DFT results

Calculations on a Si dangling bond (backed by two Si and one Ge) with P in place of the Si near the interface of SiO2 on Si0.5Ge0.5(001) strained to Si (at a depth of 0.8 Å in the Si0.5Ge0.5 from interface 2) with HSE06 hybrid DFT (remark: one site in one model; not checked against measurements) yield a passivation reaction energy (negative if exothermic) exchanging atoms with black P and Si (Fermi level at mid-gap of Si0.5Ge0.5) of -1.30 eV.

With HSE06 hybrid DFT, we obtain for a Si dangling bond (backed by two Si and one Ge, a centre of the Pb family) with P in place of the Si near the interface of SiO2 on Si0.75Ge0.25(001) coherently strained to Si (at a depth of 0.9 Å in the Si0.75Ge0.25 from interface 1) (remark: one site in one model; not checked against measurements) a passivation reaction energy (negative if exothermic) exchanging atoms with black P and Si (Fermi level at mid-gap of Si0.75Ge0.25) of -1.59 eV.